First-principles data

Formula, Symmetry, Case, Method, Lattice constant c [Å], Density [g/cm³], Mean distance to the nearest neighbour [Å], Shortest distance from Li to its first shell of neighbours [Å], Longest distance from Li to its first shell of neighbours [Å], Strain normal to the (10-10) plane [%]
Li2AlGa2As, "P3m1, no. 156", biaxially strained by -1.5% in the (10-10) plane, DFT (PBEsol), 6.667, 4.008, 2.634, 2.759, 3.096, 1.403